Simulation summary

According to PET-OMat-S (machine-learned potential), tetragonal MnMgO2 (#123) (remark: not the ground state) has a volume per atom of 10.7 Å³/atom.
At the DFT-PBEsol level, orthorhombic NiPt2Ge (#69) shows a calculated Eg of 0.00 eV.
At the DFT-PBEsol level, tetragonal La2CuGeAl6 (#99) shows a bulk modulus of 81 GPa.
According to DFT (LDA), CsMgSb (P4/nmm) has a bulk modulus of 25 GPa.
At the DFT-r2SCAN level, monoclinic Pt2PdRh3La3Ca3 (#5) shows a calculated density of 7.964 g cm⁻³, an average distance from each atom to its closest neighbor of 2.867 Å, an a-axis length of 9.295 Å, a cell parameter along the b axis of 11.17 Å, a c lattice constant of 5.781 Å and an angle β between the conventional lattice vectors a and c of 111.2 °.
At the DFT-HSE06 level, tetragonal SnCu2Au2Sb (#107) shows a volume per atom of 18.5 Å³/atom.
According to OFR2, monoclinic Al2GaInSb4 (#12) (remark: doubtful: it includes the strain energy of another functional's geometry) has an E_form of 0.01 eV/atom.
At the DFT-r2SCAN level, tetragonal SnCaP2 (#122) shows a static relative permittivity of 14.7.